{"formula": "La3Se4", "sg": "I-43d", "case": "r2SCAN structure", "xc": "PBEsol + Boltzmann transport with a constant mean free path", "remark": "the same calculation in r2SCAN missed its lab check; without dispersion, so weakly bound layers or chains may lie too far apart", "ordinary weak-field Hall coefficient at 295 K (negative if electron-like) [×10⁻¹⁰ m³/C]": -9.79}
{"formula": "orthorhombic lutetium nickel carbide (LuNiC2)", "sg": "Amm2", "case": "r2SCAN structure, axes a < b < c", "xc": "LAK + Boltzmann transport with a constant relaxation time", "remark": "the same calculation in r2SCAN missed its lab check on Hall coefficients for a constant mean free path; the lattice has imaginary phonons at 295 K in one or more functionals; a component's sign depends on the scattering that is assumed; so anisotropic that a polycrystal's value can lie far from the mean", "ordinary weak-field Hall coefficient at 295 K (negative if electron-like) (field along a) [×10⁻¹⁰ m³/C]": 40.2, "ordinary weak-field Hall coefficient at 295 K (negative if electron-like) (field along b) [×10⁻¹⁰ m³/C]": -0.186, "ordinary weak-field Hall coefficient at 295 K (negative if electron-like) (field along c) [×10⁻¹⁰ m³/C]": 0.999, "ordinary weak-field Hall coefficient at 295 K (negative if electron-like) (averaged over directions) [×10⁻¹⁰ m³/C]": 13.7}
{"formula": "bcc K", "case": "r2SCAN structure", "xc": "HSE06 + Boltzmann transport with a constant relaxation time", "remark": "the same calculation in r2SCAN missed its lab check on Hall coefficients for a constant mean free path", "ordinary weak-field Hall coefficient at 295 K (negative if electron-like) [×10⁻¹⁰ m³/C]": -4.78}
{"formula": "1T-CS2Ta2", "case": "r2SCAN structure", "xc": "PBEsol + Boltzmann transport with a constant mean free path", "remark": "the same calculation in r2SCAN missed its lab check; without dispersion, so weakly bound layers or chains may lie too far apart; the mean Hall coefficient's sign depends on the scattering that is assumed; so anisotropic that a polycrystal's value can lie far from the mean; numerically unsure, as it hardly conducts in one direction", "ordinary weak-field Hall coefficient at 295 K (negative if electron-like) (field along a) [×10⁻¹⁰ m³/C]": -2.71, "ordinary weak-field Hall coefficient at 295 K (negative if electron-like) (field along c) [×10⁻¹⁰ m³/C]": -6.74, "ordinary weak-field Hall coefficient at 295 K (negative if electron-like) (averaged over directions) [×10⁻¹⁰ m³/C]": -4.05}
{"formula": "hexagonal rhodium boride (Rh5B4)", "sg": "P63/mmc", "case": "r2SCAN structure", "xc": "r²SCAN with spin–orbit coupling + Boltzmann transport with a constant relaxation time", "remark": "the same calculation in r2SCAN missed its lab check on Hall coefficients for a constant mean free path; a component's sign depends on the scattering that is assumed", "ordinary weak-field Hall coefficient at 295 K (negative if electron-like) (field along a) [×10⁻¹⁰ m³/C]": 4.86, "ordinary weak-field Hall coefficient at 295 K (negative if electron-like) (field along c) [×10⁻¹⁰ m³/C]": -0.065, "ordinary weak-field Hall coefficient at 295 K (negative if electron-like) (averaged over directions) [×10⁻¹⁰ m³/C]": 3.22}
{"formula": "Na2In", "sg": "C2221", "case": "r2SCAN structure, axes a < c < b", "xc": "LAK + Boltzmann transport with a constant relaxation time", "remark": "the same calculation in r2SCAN missed its lab check on Hall coefficients for a constant mean free path; its Fermi surface is small, so slight doping could change this greatly", "ordinary weak-field Hall coefficient at 295 K (negative if electron-like) (field along a) [×10⁻¹⁰ m³/C]": -116, "ordinary weak-field Hall coefficient at 295 K (negative if electron-like) (field along b) [×10⁻¹⁰ m³/C]": -284, "ordinary weak-field Hall coefficient at 295 K (negative if electron-like) (field along c) [×10⁻¹⁰ m³/C]": -365, "ordinary weak-field Hall coefficient at 295 K (negative if electron-like) (averaged over directions) [×10⁻¹⁰ m³/C]": -255}
{"formula": "C36 NbZn2", "case": "r2SCAN structure", "xc": "HSE06 + Boltzmann transport with a constant relaxation time", "remark": "the same calculation in r2SCAN missed its lab check on Hall coefficients for a constant mean free path; the mean Hall coefficient's sign depends on the scattering that is assumed", "ordinary weak-field Hall coefficient at 295 K (negative if electron-like) (field along a) [×10⁻¹⁰ m³/C]": -0.656, "ordinary weak-field Hall coefficient at 295 K (negative if electron-like) (field along c) [×10⁻¹⁰ m³/C]": -8.87, "ordinary weak-field Hall coefficient at 295 K (negative if electron-like) (averaged over directions) [×10⁻¹⁰ m³/C]": -3.39}
{"formula": "cubic lutetium nickel silicide (Lu3Ni6Si2)", "sg": "Im-3m", "case": "r2SCAN structure", "xc": "HSE06 + Boltzmann transport with a constant mean free path", "remark": "the same calculation in r2SCAN missed its lab check", "ordinary weak-field Hall coefficient at 295 K (negative if electron-like) [×10⁻¹⁰ m³/C]": -67.3}
{"formula": "orthorhombic SrNiIn4 intermetallic", "sg": "Cmcm", "case": "r2SCAN structure, axes a < c < b", "xc": "LAK + Boltzmann transport with a constant relaxation time", "remark": "the same calculation in r2SCAN missed its lab check on Hall coefficients for a constant mean free path", "ordinary weak-field Hall coefficient at 295 K (negative if electron-like) (field along a) [×10⁻¹⁰ m³/C]": -0.945, "ordinary weak-field Hall coefficient at 295 K (negative if electron-like) (field along b) [×10⁻¹⁰ m³/C]": 0.319, "ordinary weak-field Hall coefficient at 295 K (negative if electron-like) (field along c) [×10⁻¹⁰ m³/C]": 2.17, "ordinary weak-field Hall coefficient at 295 K (negative if electron-like) (averaged over directions) [×10⁻¹⁰ m³/C]": 0.515}
{"formula": "La3Ga4Cl", "sg": "I4/mcm", "case": "r2SCAN structure", "xc": "r²SCAN with spin–orbit coupling + Boltzmann transport with a constant mean free path", "remark": "the same calculation in r2SCAN missed its lab check; the mean Hall coefficient's sign depends on the scattering that is assumed", "ordinary weak-field Hall coefficient at 295 K (negative if electron-like) (field along a) [×10⁻¹⁰ m³/C]": -7.09, "ordinary weak-field Hall coefficient at 295 K (negative if electron-like) (field along c) [×10⁻¹⁰ m³/C]": 6.08, "ordinary weak-field Hall coefficient at 295 K (negative if electron-like) (averaged over directions) [×10⁻¹⁰ m³/C]": -2.70}
{"formula": "hexagonal yttrium platinum arsenide (YPtAs)", "sg": "P63/mmc", "case": "r2SCAN structure", "xc": "HSE06 + Boltzmann transport with a constant mean free path", "remark": "the same calculation in r2SCAN missed its lab check; so anisotropic that a polycrystal's value can lie far from the mean", "ordinary weak-field Hall coefficient at 295 K (negative if electron-like) (field along a) [×10⁻¹⁰ m³/C]": -10.9, "ordinary weak-field Hall coefficient at 295 K (negative if electron-like) (field along c) [×10⁻¹⁰ m³/C]": 25.6, "ordinary weak-field Hall coefficient at 295 K (negative if electron-like) (averaged over directions) [×10⁻¹⁰ m³/C]": 1.29}
{"formula": "TaCr2", "sg": "Fd-3m", "case": "r2SCAN structure", "xc": "PBEsol + Boltzmann transport with a constant relaxation time", "remark": "the same calculation in r2SCAN missed its lab check on Hall coefficients for a constant mean free path", "ordinary weak-field Hall coefficient at 295 K (negative if electron-like) [×10⁻¹⁰ m³/C]": 2.51}
{"formula": "orthorhombic lanthanum rhodium silicide (La2Rh3Si5)", "sg": "Ibam", "case": "r2SCAN structure, axes c < a < b", "xc": "r²SCAN + Boltzmann transport with a constant mean free path", "remark": "this method missed its lab check; the bands' parts of the mean Hall coefficient nearly cancel, so unequal scattering could change even its sign", "ordinary weak-field Hall coefficient at 295 K (negative if electron-like) (field along a) [×10⁻¹⁰ m³/C]": -4.46, "ordinary weak-field Hall coefficient at 295 K (negative if electron-like) (field along b) [×10⁻¹⁰ m³/C]": -4.14, "ordinary weak-field Hall coefficient at 295 K (negative if electron-like) (field along c) [×10⁻¹⁰ m³/C]": -4.34, "ordinary weak-field Hall coefficient at 295 K (negative if electron-like) (averaged over directions) [×10⁻¹⁰ m³/C]": -4.31}
{"formula": "HfNiGe", "sg": "Pnma", "case": "r2SCAN structure, axes b < a < c", "xc": "LAK + Boltzmann transport with a constant relaxation time", "remark": "the same calculation in r2SCAN missed its lab check on Hall coefficients for a constant mean free path; so anisotropic that a polycrystal's value can lie far from the mean", "ordinary weak-field Hall coefficient at 295 K (negative if electron-like) (field along a) [×10⁻¹⁰ m³/C]": -175, "ordinary weak-field Hall coefficient at 295 K (negative if electron-like) (field along b) [×10⁻¹⁰ m³/C]": 39.6, "ordinary weak-field Hall coefficient at 295 K (negative if electron-like) (field along c) [×10⁻¹⁰ m³/C]": 108, "ordinary weak-field Hall coefficient at 295 K (negative if electron-like) (averaged over directions) [×10⁻¹⁰ m³/C]": -9.23}
{"formula": "orthorhombic SrAu3In3 intermetallic", "sg": "Pmmn", "case": "r2SCAN structure, axes a < b < c", "xc": "r²SCAN with spin–orbit coupling + Boltzmann transport with a constant relaxation time", "remark": "the same calculation in r2SCAN missed its lab check on Hall coefficients for a constant mean free path; a component's sign depends on the scattering that is assumed", "ordinary weak-field Hall coefficient at 295 K (negative if electron-like) (field along a) [×10⁻¹⁰ m³/C]": 4.80, "ordinary weak-field Hall coefficient at 295 K (negative if electron-like) (field along b) [×10⁻¹⁰ m³/C]": 1.11, "ordinary weak-field Hall coefficient at 295 K (negative if electron-like) (field along c) [×10⁻¹⁰ m³/C]": -0.481, "ordinary weak-field Hall coefficient at 295 K (negative if electron-like) (averaged over directions) [×10⁻¹⁰ m³/C]": 1.81}
{"formula": "hexagonal LaGa2 intermetallic", "sg": "P6/mmm", "case": "r2SCAN structure", "xc": "r²SCAN with spin–orbit coupling + Boltzmann transport with a constant relaxation time", "remark": "the same calculation in r2SCAN missed its lab check on Hall coefficients for a constant mean free path; the lattice has imaginary phonons at 295 K in one or more functionals; a component's sign depends on the scattering that is assumed", "ordinary weak-field Hall coefficient at 295 K (negative if electron-like) (field along a) [×10⁻¹⁰ m³/C]": 3.27, "ordinary weak-field Hall coefficient at 295 K (negative if electron-like) (field along c) [×10⁻¹⁰ m³/C]": 1.94, "ordinary weak-field Hall coefficient at 295 K (negative if electron-like) (averaged over directions) [×10⁻¹⁰ m³/C]": 2.83}
{"formula": "hexagonal bismuth niobium sulfide (Bi2Nb3S6)", "sg": "P63/mcm", "case": "r2SCAN structure", "xc": "PBEsol + Boltzmann transport with a constant mean free path", "remark": "the same calculation in r2SCAN missed its lab check", "ordinary weak-field Hall coefficient at 295 K (negative if electron-like) (field along a) [×10⁻¹⁰ m³/C]": 9.22, "ordinary weak-field Hall coefficient at 295 K (negative if electron-like) (field along c) [×10⁻¹⁰ m³/C]": 25.1, "ordinary weak-field Hall coefficient at 295 K (negative if electron-like) (averaged over directions) [×10⁻¹⁰ m³/C]": 14.5}
{"formula": "Li2CuSn2", "sg": "I41/amd", "case": "r2SCAN structure", "xc": "LAK + Boltzmann transport with a constant mean free path", "remark": "the same calculation in r2SCAN missed its lab check", "ordinary weak-field Hall coefficient at 295 K (negative if electron-like) (field along a) [×10⁻¹⁰ m³/C]": 6.25, "ordinary weak-field Hall coefficient at 295 K (negative if electron-like) (field along c) [×10⁻¹⁰ m³/C]": 2.33, "ordinary weak-field Hall coefficient at 295 K (negative if electron-like) (averaged over directions) [×10⁻¹⁰ m³/C]": 4.95}
{"formula": "orthorhombic ruthenium silicide (Ru2Si)", "sg": "Pnma", "case": "r2SCAN structure, axes b < a < c", "xc": "LAK + Boltzmann transport with a constant mean free path", "remark": "the same calculation in r2SCAN missed its lab check; a component's sign depends on the scattering that is assumed", "ordinary weak-field Hall coefficient at 295 K (negative if electron-like) (field along a) [×10⁻¹⁰ m³/C]": 1.61, "ordinary weak-field Hall coefficient at 295 K (negative if electron-like) (field along b) [×10⁻¹⁰ m³/C]": 1.37, "ordinary weak-field Hall coefficient at 295 K (negative if electron-like) (field along c) [×10⁻¹⁰ m³/C]": -0.401, "ordinary weak-field Hall coefficient at 295 K (negative if electron-like) (averaged over directions) [×10⁻¹⁰ m³/C]": 0.861}
{"formula": "cubic barium palladium silicide (BaPdSi)", "sg": "P213", "case": "r2SCAN structure", "xc": "r²SCAN with spin–orbit coupling + Boltzmann transport with a constant mean free path", "remark": "the same calculation in r2SCAN missed its lab check", "ordinary weak-field Hall coefficient at 295 K (negative if electron-like) [×10⁻¹⁰ m³/C]": 14.9}
{"formula": "NbRuB", "sg": "Pmma", "case": "r2SCAN structure, axes b < c < a", "xc": "r²SCAN with spin–orbit coupling + Boltzmann transport with a constant relaxation time", "remark": "the same calculation in r2SCAN missed its lab check on Hall coefficients for a constant mean free path; a component's sign depends on the scattering that is assumed; so anisotropic that a polycrystal's value can lie far from the mean", "ordinary weak-field Hall coefficient at 295 K (negative if electron-like) (field along a) [×10⁻¹⁰ m³/C]": 1.15, "ordinary weak-field Hall coefficient at 295 K (negative if electron-like) (field along b) [×10⁻¹⁰ m³/C]": -10.5, "ordinary weak-field Hall coefficient at 295 K (negative if electron-like) (field along c) [×10⁻¹⁰ m³/C]": -2.73, "ordinary weak-field Hall coefficient at 295 K (negative if electron-like) (averaged over directions) [×10⁻¹⁰ m³/C]": -4.04}
{"formula": "Hf2Ge", "sg": "I4/mcm", "case": "r2SCAN structure", "xc": "r²SCAN with spin–orbit coupling + Boltzmann transport with a constant relaxation time", "remark": "the same calculation in r2SCAN missed its lab check on Hall coefficients for a constant mean free path; so anisotropic that a polycrystal's value can lie far from the mean", "ordinary weak-field Hall coefficient at 295 K (negative if electron-like) (field along a) [×10⁻¹⁰ m³/C]": 3.05, "ordinary weak-field Hall coefficient at 295 K (negative if electron-like) (field along c) [×10⁻¹⁰ m³/C]": 20.6, "ordinary weak-field Hall coefficient at 295 K (negative if electron-like) (averaged over directions) [×10⁻¹⁰ m³/C]": 8.90}
{"formula": "tetragonal niobium germanide (Nb5Ge3)", "sg": "I4/mcm", "case": "r2SCAN structure", "xc": "LAK + Boltzmann transport with a constant mean free path", "remark": "the same calculation in r2SCAN missed its lab check", "ordinary weak-field Hall coefficient at 295 K (negative if electron-like) (field along a) [×10⁻¹⁰ m³/C]": -4.01, "ordinary weak-field Hall coefficient at 295 K (negative if electron-like) (field along c) [×10⁻¹⁰ m³/C]": -1.04, "ordinary weak-field Hall coefficient at 295 K (negative if electron-like) (averaged over directions) [×10⁻¹⁰ m³/C]": -3.02}
{"formula": "LuRu2Si2", "sg": "I4/mmm", "case": "r2SCAN structure", "xc": "PBEsol + Boltzmann transport with a constant relaxation time", "remark": "the same calculation in r2SCAN missed its lab check on Hall coefficients for a constant mean free path", "ordinary weak-field Hall coefficient at 295 K (negative if electron-like) (field along a) [×10⁻¹⁰ m³/C]": 1.93, "ordinary weak-field Hall coefficient at 295 K (negative if electron-like) (field along c) [×10⁻¹⁰ m³/C]": 1.49, "ordinary weak-field Hall coefficient at 295 K (negative if electron-like) (averaged over directions) [×10⁻¹⁰ m³/C]": 1.78}